Calculated properties

| formula | symmetry | case | theory | remark | electron affinity χ [eV] | experiment |
|---|---|---|---|---|---|---|
| (110) monoclinic lutetium disilicate surface | No. 12 | slab thickness = 5.3 Å | PW91 | - | 2.68 | - |
| (0001) rhombohedral ScInO3 surface | No. 148 | slab thickness = 18.9 Å | HSE | - | 2.43 | - |
| 3C-SiC | F-43m | (110) surface, 6.2 Å film, hydrogen-capped | LDA | - | 2.93 | - |
| (100) tetragonal germanium(IV) oxide surface | No. 96 | slab thickness = 7.5 Å | HSE | - | 4.48 | - |
| (10-10) wurtzite cadmium(II) selenide surface | No. 186 | slab thickness = 11.2 Å | HSE06@PBE | - | 4.26 | CdSe (hexagonal, P63mc): electron affinity 4.95 eV |
| CsTlI2 | P-3m1 | (10-10) surface, 4.5 Å film | HSE06@PBE | - | 2.40 | - |
| (001) orthorhombic Mg2ZnO3 surface | No. 71 | slab thickness = 4.5 Å | HSE06@PBE | - | 3.28 | - |
| HfZrP2Cl2 | Pm | sheet, 1 layer | GGA-PBE | doubtful | 4.74 | - |
| (111) cubic TeS3 surface | No. 229 | slab thickness = 9.6 Å | GGA-PBE | - | 5.33 | - |
| (11-20) hexagonal PbFCl surface | No. 194 | slab thickness = 4.3 Å | LDA | - | 3.09 | - |
| (110) cubic boron nitride surface | No. 216 | slab thickness = 8.9 Å | GGA-PBE | - | 4.36 | BN (cubic, F-43m): electron affinity -0.3 eV |
| (11-20) rhombohedral ScInN2 surface | No. 166 | slab thickness = 11.5 Å | r²SCAN | - | 3.56 | - |
| tetragonal AgI | P4/nmm | sheet, 3 layers | PBE+D3(BJ) | - | 3.98 | - |
| YScN2 | - | slab cut parallel to the (100) plane, slab thickness ca. 8 Å, Miller indices {110} referred to the underlying cubic lattice | GGA-PBE | - | 2.77 | - |
| HgSbS3 | - | atomically thin sheet | GGA-PBEsol | - | 4.92 | - |
| (11-20) rhombohedral Ga4AlSb5 surface | No. 160 | slab thickness = 4.3 Å | GGA-PBE | - | 3.56 | - |